Calculated properties

Calculations on a neutral V_Si center in Ge₃Si₃N₈ (P-6, #174) (28-atom cell, from the pure elements) with MACE-MPA-0 (machine-learned potential) yield an E_form of 11.43 eV.
With r²SCAN+D3(BJ), we obtain for a neutral V_Hf center (site 2 of 2) in Hf₂ZrTa₃N₆ (P3m1, #156) (48-atom cell, from the pure elements) (remark: doubtful: it includes the strain energy of another functional's geometry) an E_form of 1.49 eV.